First-principles data

## hydroxylated monoclinic HfO2(-111), with 2.3 terminal OH and 2.3 bridging OH per nm², Hf atom (in C2H6HfN; bonded to N, and to 4 O of the surface) of the adsorbed product of the step O-H* + (O)2Hf(NMe2)2* → (O)3Hf(NMe2)* + HNMe2 (earlier: Hf(NMe2)4 binds at O-H and loses NMe2 as HNMe2, then the grafted group loses NMe2 as HNMe2 to another O-H), coverage 0.76 per nm²
PBEsol ΔSCF on r2SCAN+rVV10 geometries results
remark: its lab check passed, but had no case like this; the product may have lower forms; less sure for a transition metal in a compound
Hf 4f7/2 binding energy shift relative to the substrate peak: -1.03 eV

## a vacancy of Mo in free-standing monolayer 2H-MoTe2
rev-vdW-DF2 results
remark: such values missed their lab check
trap level Et − Ev (0/+1): 0.17 eV
trap depth Ec − Et (0/+1): 0.94 eV
ε(+1/0) − E_vac: -4.91 eV
trap level Et − Ev (−1/0): 0.57 eV
trap depth Ec − Et (−1/0): 0.54 eV
ε(0/-1) − E_vac: -4.51 eV

## interstitial O in amorphous InGaZnO4 of low density (5.53 g/cm³), charge 0, as a peroxide ion, with O bonded to Zn at 2.05 Å, Zn at 2.05 Å, Zn at 2.35 Å, and O bonded to Zn at 2.14 Å, In at 2.20 Å, In at 2.26 Å
r²SCAN results
remark: a learned potential made the glass
length of the O-O bond: 1.496 Å
largest harmonic vibrational wavenumber with only the defect atoms free to move: 863 1/cm
⟨q_Bader⟩ of those O atoms: -0.71 e

## subsurface oxygen occupying an interstitial position in Si-terminated tetragonal MoSi2(112), 1.2 O/nm², most stable site at a depth of 2.15–4.3 Å
rev-vdW-DF2 results
maximal displacement magnitude among host atoms: 0.49 Å
lattice distortion energy of the host: 1.62 eV

## F-for-S substitution in a suspended 2H Janus WSSe monolayer
HSE06 results
remark: a charge is only barely stable
highest accessible stable charge state q: 1 e
stable charge state, min.: -1 e

## reaction Ta(NH2)Cp(CO)* → TaCp(NH)(CO)* + H* on N-terminated ε-TaN(10-11)
RPBE//rev-vdW-DF2 results
forward activation barrier from the adsorbed reactant: 1.14 eV

## S adsorbed on Al-terminated RuAl(100), S areal density 1.4 nm⁻², minimum-energy site
RPBE on rescaled rev-vdW-DF2 geometries results
remark: the same calculation in rev-vdW-DF2 missed its lab check on pure metals
S adsorption energy E_ads referenced to gas-phase H2S minus H2 (negative values are exothermic): -1.43 eV

## the gas-phase ion-pair formation e⁻ + Rh(NH2)(chd) → Rh(NH2)⁻ + chd⁺ + e⁻, chd: 1,3-cyclohexadiene
PBE0-D3(BJ)//ωB97X-D3(BJ) results
remark: not checked against measurements; the double hybrid and the other functionals disagree
thermochemical threshold Eth(0 K): 10.02 eV

## surface-bound AlF on aluminum-terminated Al3Ti(110)
r2SCAN+rVV10//rev-vdW-DF2 results
remark: the same calculation in rev-vdW-DF2 missed its lab check
Ead (negative = bound): -2.33 eV
reaction energy of formation from solid aluminum, gaseous HF and gaseous H2: -1.87 eV

## reaction Al(C2H5)2(EtCp)* → Al(C2H5)(EtCp)* + C2H5* on Al/Ni-terminated NiAl(110)
harmonic transition-state theory on r2SCAN+rVV10//rev-vdW-DF2 results
remark: the same calculation in rev-vdW-DF2 missed its lab check on barriers; the path may not begin at the reactant's pose
300 °C reverse rate constant per site at unit coverages, log10(k/s⁻¹): 9.9
reactive sticking coefficient at 300 °C (log10): 0.0

## reaction ScI* → Sc* + I* on Al/Sc-terminated Al3Sc(111) precovered with 13.8 Al per nm², 1.16 nm² surface supercell
rev-vdW-DF2 results
remark: this method missed its lab check on clean surfaces' barriers; the saddle has no imaginary mode on a rigid slab
forward activation barrier from the adsorbed reactant: 1.10 eV
reverse barrier referenced to the products adsorbed separately: 0.05 eV

## amorphous Al2O3 surface bearing 7.2 OH groups per nm², reaction SiH3Me → SiH2Me* + H* (SiH3Me = methylsilane), 1.11 nm² surface unit cell
ωB97M-V//r2SCAN+rVV10 results
remark: r2SCAN+rVV10 missed its lab check on barriers; one patch of a glass that a learned potential made; the slab has a lower form
TS energy relative to separated reactants: 0.52 eV